Computed values

Ca2RuOsO6 (P21/m) by r2SCAN meta-GGA -> plasma frequency 1.74 eV, rms Fermi velocity 3.58 ×10⁵ m/s, resistivity times mean free path 63.1 ×10⁻¹⁶ Ω m², lowest plasma frequency 0.77 eV, highest plasma frequency 2.75 eV, resistivity times mean free path along best axis 26.6 ×10⁻¹⁶ Ω m²
CrFe4LaSr4O15 (Cm) by r2SCAN+U -> electron density of states mass 3.5 m_e, effective density of conduction states at 300 K 1.7e+20 per cm³, distance to the next conduction band of its spin 0.11 eV, hole mass 5.9 m_e, hole density of states mass 7.6 m_e, effective density of valence states at 300 K 5.2e+20 per cm³
SnPuNaBr6 (P-31c) by r2SCAN+rVV10 -> electron density of states mass 9.6 m_e, effective density of conduction states at 300 K 7.5e+20 per cm³, distance to the next conduction band of its spin 0.00 eV, distance to the conduction bottom of the other spin 1.55 eV, hole density of states mass 24 m_e, effective density of valence states at 300 K 2.9e+21 per cm³
UCrNa2S4 (P2/m) by r2SCAN meta-GGA -> volume 21.2 Å³/atom
Co3MnO8 (R-3m) by r2SCAN+U+rVV10 -> field gradient Vzz (Co) 13.0 ×10²¹ V/m², field gradient's asymmetry (Co) 0.41, quadrupole coupling size (Co) 132 MHz, highest NQR line (Co) 27.8 MHz, field gradient Vzz (Mn) 2.39 ×10²¹ V/m², field gradient's asymmetry (Mn) 0.27
Sn12ScSr3 (P4/mmm) by r2SCAN meta-GGA -> bulk modulus 48 GPa
Bi7Zr10 (P-31m) by r2SCAN meta-GGA -> states at the Fermi level 0.62 per eV per atom
Cu2Ni15Sr2 (R-3m) by r2SCAN meta-GGA -> site moments (Sr) -0.05 μB
C12H12FeO6 (P2_1/c) by r2SCAN+rVV10 -> elastic constant (C44) 15.8 GPa, elastic constant (C55) 25.7 GPa, elastic constant (C66) 21.7 GPa, elastic constant (C15) -51.5 GPa, elastic constant (C25) -14.0 GPa, elastic constant (C35) -12.6 GPa
MnCrO4 (P2/c) by r2SCAN+U -> field gradient Vzz (Mn) 0.88 ×10²¹ V/m², field gradient's asymmetry (Mn) 0.77, quadrupole coupling size (Mn) 7.04 MHz, highest NQR line (Mn) 1.93 MHz, field gradient Vzz (Cr) -5.84 ×10²¹ V/m², field gradient's asymmetry (Cr) 0.37
TcLiRbCl6 (P-31c) by HSE06 hybrid DFT -> theoretical band gap 3.31 eV
Ir5ZrY4 (P4/mmm) by r2SCAN meta-GGA -> permittivity at 633 nm (ε1) -6.1, permittivity at 633 nm (ε2) 12
In5Pd2Ca (Immm) by r2SCAN meta-GGA -> reflectance (450 nm) 62 %, reflectance (550 nm) 67 %, reflectance (633 nm) 69 %, reflectance (650 nm) 70 %
C16H18O3 (P2_1) by r2SCAN+rVV10 -> nearest neighbours (H–O) 0.98 Å, nearest neighbours (C–H) 1.08 Å, nearest neighbours (C–O) 1.24 Å, nearest neighbours (C–C) 1.35 Å
Ti3ZrSb4 (R3) by r2SCAN meta-GGA -> nearest neighbours (Ti–Sb) 2.81 Å, nearest neighbours (Zr–Sb) 2.88 Å
Rh4Ni2Sc2C (I4/mmm) by r2SCAN meta-GGA -> mean Bader basin volume (Sc) 9.5 Å³, mean Bader basin volume (Ni) 12.3 Å³, mean Bader basin volume (Rh) 16.9 Å³, mean Bader basin volume (C) 7.3 Å³